r2SCAN meta-GGA predicts that a Ga atom (bonded to 4 O; 3.65 Å from the defect) at an O vacancy (charge +2; the missing O was bonded to 1 In and 2 Ga; nearest metals In at 2.0 Å, Ga at 2.7 Å, Ga at 3.0 Å, Ga at 3.2 Å and Ga at 3.7 Å) in InGaZnO4 (amorphous, low density, 4.75 g/cm³) (remark: not checked against measurements; a learned potential made the glass; includes a lasting rearrangement of the glass; without the cell's charged background, about 0.2 eV higher per unit of positive charge; with the core hole its sign may differ) has an initial-state Ga 1s binding-energy shift (relative to its element's mean in the defect-free film) of 0.24 eV and an initial-state Ga 1s binding-energy shift (relative to the same atom without the defect) of -0.13 eV.

r2SCAN meta-GGA predicts that a Ga atom (bonded to 4 O; 2.46 Å from the defect) at interstitial H (charge +1; as a hydroxyl; nearest metals Ga at 2.4 Å, Ga at 2.5 Å, Ga at 2.8 Å, Ga at 3.3 Å and Ga at 3.3 Å) in amorphous Ga2O3 (remark: not checked against measurements; a learned potential made the glass; includes a lasting rearrangement of the glass; without the cell's charged background, about 0.2 eV higher per unit of positive charge; with the core hole its sign may differ) has an initial-state Ga 1s binding-energy shift (relative to its element's mean in the defect-free film) of 0.19 eV and an initial-state Ga 1s binding-energy shift (relative to the same atom without the defect) of 0.39 eV.

r2SCAN meta-GGA predicts that a Ga atom (bonded to 5 O; to 4 O without the defect; 3.05 Å from the defect) at interstitial H (charge -1; as a hydroxyl; nearest metals Ga at 2.4 Å, Ga at 2.4 Å, In at 2.6 Å, In at 2.6 Å and Ga at 3.0 Å) in amorphous In-Ga-Zn oxide (In:Ga:Zn = 1:3:2) (remark: not checked against measurements; a learned potential made the glass; it may ionize in a larger cell; metals trap two of the electrons, and in HSE06 such forms are almost never as stable as charge +1; without the cell's charged background, about 0.2 eV higher per unit of positive charge; with the core hole its sign may differ) has an initial-state Ga 1s binding-energy shift (relative to its element's mean in the defect-free film) of 0.31 eV and an initial-state Ga 1s binding-energy shift (relative to the same atom without the defect) of -0.39 eV.